DFT results

[DFT-PBEsol] Ag2Au9Mn [P4/mmm], neutral O interstitial (O_i), periodic cell with 24 atoms (remark: not the ground state): density of states within about 0.4 eV of the Fermi energy = 0.327 states/eV per atom, spin polarization near EF = -12.14 %, net spin magnetisation per cell = 9.014 Bohr magnetons, maximum local spin moment = 4.075 Bohr magnetons
[DFT-PBEsol] AlCu3 [Pm-3n], Pb dopant on an Al site (Pb_Al), 1 in every 8 substituted: density of states within about 0.4 eV of the Fermi energy = 0.254 states/eV per atom
[r2SCAN+rVV10] TaRu6Al5 [C2/m], Ni substituting for Ru (next to 7 Al, 6 Ru and 1 Ta), 1 in 18: density of states within about 0.4 eV of the Fermi energy = 0.552 states/eV per atom
[DFT-HSE06] ordered PdGa0.25Al0.75 [R3], neutral N interstitial (N_i), periodic cell with 32 atoms: density of states within about 0.4 eV of the Fermi energy = 0.185 states/eV per atom
[HSEsol] Al4Mo11Nb [Amm2]: density of states within about 0.4 eV of the Fermi energy = 0.307 states/eV per atom
[DFT-PBEsol] AsIn3N2 [Cm], neutral missing N atom (v_N) (site 4 of 4), periodic cell with 36 atoms: density of states within about 0.4 eV of the Fermi energy = 0.165 states/eV per atom
[DFT-HSE06] Hf2Mo3Si [P63/mmc], Zr dopant on a Hf site (Zr_Hf), x_Zr = 25%: density of states within about 0.4 eV of the Fermi energy = 0.581 states/eV per atom
[DFT-HSE06] ordered InAs0.375Sb0.625 [P-1]: density of states within about 0.4 eV of the Fermi energy = 0.462 states/eV per atom
[SCAN+rVV10] Hf3RhSb2Zr3 [P31m], Sc dopant on a Hf site (Sc_Hf), 1 in every 9 substituted: density of states within about 0.4 eV of the Fermi energy = 0.752 states/eV per atom
[optB88-vdW] In2Pt [Fm-3m], Pd dopant on an In site (Pd_In), 1 in every 16 substituted (remark: doubtful): density of states within about 0.4 eV of the Fermi energy = 0.382 states/eV per atom
[BLYP] SrPd4In [F-43m]: density of states within about 0.4 eV of the Fermi energy = 0.440 states/eV per atom
[DFT-r2SCAN] C3O2Zr6 [C2/m], neutral missing C atom (v_C) (site 1 of 2), periodic cell with 33 atoms: density of states within about 0.4 eV of the Fermi energy = 0.361 states/eV per atom
[HISS] Ge8SiC [Imm2], Al substituting for Si, 1 in 5: density of states within about 0.4 eV of the Fermi energy = 0.079 states/eV per atom
[r2SCAN+rVV10] Ti4NiCu [P4/mmm]: density of states within about 0.4 eV of the Fermi energy = 0.705 states/eV per atom
[OFR2] 4Hb-S2Ta: density of states within about 0.4 eV of the Fermi energy = 0.540 states/eV per atom
[DFT-HSE06] CN2Nb3 [P21], H dopant on a N site (H_N) (site 1 of 2), 1 in every 8 substituted: density of states within about 0.4 eV of the Fermi energy = 0.261 states/eV per atom
[DFT-PBEsol] Pd9PtSn2 [P4/mmm], Pb dopant on a Sn site (Pb_Sn), 1 in every 8 substituted: density of states within about 0.4 eV of the Fermi energy = 0.917 states/eV per atom
[vdW-DF-cx] CGaTi2 MAX phase [P63/mmc]: density of states within about 0.4 eV of the Fermi energy = 0.387 states/eV per atom
[DFT (LDA)] ordered InAs0.25Sb0.75 [P-1], neutral In antisite on the Sb site (In_Sb) (site 1 of 2), periodic cell with 32 atoms: density of states within about 0.4 eV of the Fermi energy = 0.503 states/eV per atom
[DFT-r2SCAN] La3Ir7Pt2 [C2/m]: density of states within about 0.4 eV of the Fermi energy = 0.744 states/eV per atom
[vdW-DF-cx] Rh8Sb2Zr [Immm], neutral H interstitial (H_i), periodic cell with 33 atoms: density of states within about 0.4 eV of the Fermi energy = 0.785 states/eV per atom
[DFT-HSE06] AuCu5Sn4 [P1]: density of states within about 0.4 eV of the Fermi energy = 0.256 states/eV per atom
[r2SCAN+SOC] CGe3Si3Sn [Pm]: density of states within about 0.4 eV of the Fermi energy = 0.062 states/eV per atom
[DFT-HSE06] TaNb2MoGe8 [Pm], neutral Ge vacancy (site 8 of 8), 24-atom cell: density of states within about 0.4 eV of the Fermi energy = 0.390 states/eV per atom
[DFT-r2SCAN] InMgRh2 [Fm-3m]: density of states within about 0.4 eV of the Fermi energy = 0.327 states/eV per atom
[rVV10] GaLa3YZn3 [R3m]: density of states within about 0.4 eV of the Fermi energy = 0.942 states/eV per atom
[DFT-HSE06] PtTe2 [P-3m1], S dopant on a Te site (S_Te), 1 in every 18 substituted: density of states within about 0.4 eV of the Fermi energy = 0.295 states/eV per atom
[DFT-HSE06] AlB4Ti3 [Pmmm]: density of states within about 0.4 eV of the Fermi energy = 0.315 states/eV per atom
[PBEsol+SOC] ZrIr5P [P4/mmm]: density of states within about 0.4 eV of the Fermi energy = 0.610 states/eV per atom
[DFT-r2SCAN] La2Ir5Ni5 [Pmmm], Ag substituting for Ir (next to 4 Ir and 4 Ni), 20% Ag: density of states within about 0.4 eV of the Fermi energy = 0.980 states/eV per atom
[r2SCAN+SOC] Cu2InMg [P63/mmc], neutral Mg antisite on the Cu site (Mg_Cu), periodic cell with 32 atoms: density of states within about 0.4 eV of the Fermi energy = 0.270 states/eV per atom
[DFT-r2SCAN] AgAu4Ge3La2 [P-4m2], neutral missing Ge atom (v_Ge) (5-fold site), periodic cell with 30 atoms: density of states within about 0.4 eV of the Fermi energy = 0.429 states/eV per atom